DFT results

SrCu2Si (space group P63/mmc) was studied in r2SCAN, where its density equals 5.16 g/cm³, its energy above competing phases equals 4 meV/atom, its cohesive energy equals 3.88 eV/atom and its states at Fermi level equals 0.34 per eV per atom. TiIrP (space group F-43m) was studied in r2SCAN, where its volume equals 16.0 Å³/atom.